r2SCAN+rVV10 with HSE06 band edges run on MgSe(100) with a HfSiO₄(101) overlayer finished: valence band discontinuity ΔEv (positive if higher in HfSiO₄) = -3.12 eV, conduction band discontinuity ΔEc (positive if higher in HfSiO₄) = 1.63 eV
r2SCAN+rVV10 with HSE06 band edges run on Sb₂Se₃(100) with a trigonal Si₃N₄(101̄0) overlayer finished: valence band discontinuity ΔEv (positive if higher in Si₃N₄) = -1.67 eV, conduction band discontinuity ΔEc (positive if higher in Si₃N₄) = 3.13 eV
r2SCAN+rVV10 with HSE06 band edges run on orthorhombic BaTiO₃(010) with a BP(110) overlayer finished: valence band discontinuity ΔEv (positive if higher in BP) = 2.72 eV, conduction band discontinuity ΔEc (positive if higher in BP) = 1.16 eV
r2SCAN+rVV10 with HSE06 band edges run on IrP₃(100) with a MgO(100) overlayer finished: valence band discontinuity ΔEv (positive if higher in MgO) = -1.65 eV, conduction band discontinuity ΔEc (positive if higher in MgO) = 4.34 eV
r2SCAN+rVV10 with HSE06 band edges run on InGaP₂(100) [zincblende (110)] with a GdScO₃(001) overlayer (remark: 4f levels left out) finished: valence band discontinuity ΔEv (positive if higher in GdScO₃) = -2.39 eV, conduction band discontinuity ΔEc (positive if higher in GdScO₃) = 2.12 eV
r2SCAN+rVV10 with HSE06 band edges run on InSe(0001) (P6̄m2) with a Li₃N(101̄0) overlayer finished: valence band discontinuity ΔEv (positive if higher in Li₃N) = 0.698 eV, conduction band discontinuity ΔEc (positive if higher in Li₃N) = 1.60 eV
r2SCAN+rVV10 with HSE06 band edges run on Rb₂O(111) with a Li₂O(111) overlayer finished: valence band discontinuity ΔEv (positive if higher in Li₂O) = -2.04 eV, conduction band discontinuity ΔEc (positive if higher in Li₂O) = 1.88 eV
r2SCAN+rVV10 with HSE06 band edges run on HgCdO₂(111̄) with a cubic CdS(110) overlayer finished: valence band discontinuity ΔEv (positive if higher in CdS) = 0.155 eV, conduction band discontinuity ΔEc (positive if higher in CdS) = 0.415 eV
r2SCAN+rVV10 with HSE06 band edges run on rhombohedral Al₂O₃(0001) with a cubic GeTe(111) overlayer finished: valence band discontinuity ΔEv (positive if higher in GeTe) = 3.59 eV, conduction band discontinuity ΔEc (positive if higher in GeTe) = -4.32 eV
r2SCAN+rVV10 with HSE06 band edges run on R-3m NaLuS2(10-14) on I-42d CuGaSe2(110) finished: valence band discontinuity ΔEv (positive if higher in NaLuS₂) = -1.36 eV, conduction band discontinuity ΔEc (positive if higher in NaLuS₂) = 0.523 eV
r2SCAN+rVV10 with HSE06 band edges run on TiO₂(100) (P4₂/mnm) with a NdNbO₄(010) overlayer (remark: 4f levels left out) finished: valence band discontinuity ΔEv (positive if higher in NdNbO₄) = -0.396 eV, conduction band discontinuity ΔEc (positive if higher in NdNbO₄) = 1.41 eV
r2SCAN+rVV10 with HSE06 band edges run on P42/nmc ZrO2(001) on C2/m SrBi2O4(100), fit 2 finished: valence band discontinuity ΔEv (positive if higher in ZrO₂) = -1.05 eV, conduction band discontinuity ΔEc (positive if higher in ZrO₂) = 1.10 eV
r2SCAN+rVV10 with HSE06 band edges run on R-3c Ga2O3(01-12) on C2/c BiVO4(010) finished: valence band discontinuity ΔEv (positive if higher in Ga₂O₃) = -0.886 eV, conduction band discontinuity ΔEc (positive if higher in Ga₂O₃) = 0.609 eV
r2SCAN+rVV10 with HSE06 band edges run on Cmc21 Si2N2O(110) on P21/c TaON(100) finished: valence band discontinuity ΔEv (positive if higher in Si₂N₂O) = -0.174 eV, conduction band discontinuity ΔEc (positive if higher in Si₂N₂O) = 3.40 eV
r2SCAN+rVV10 with HSE06 band edges run on NdAlO₃(011̄2) with a cubic HfO₂(110) overlayer (remark: 4f levels left out) finished: valence band discontinuity ΔEv (positive if higher in HfO₂) = -0.762 eV, conduction band discontinuity ΔEc (positive if higher in HfO₂) = -1.01 eV
r2SCAN+rVV10 with HSE06 band edges run on HfGeO₄(001) with a ScBO₃(101̄4) overlayer finished: valence band discontinuity ΔEv (positive if higher in ScBO₃) = 0.312 eV, conduction band discontinuity ΔEc (positive if higher in ScBO₃) = 0.387 eV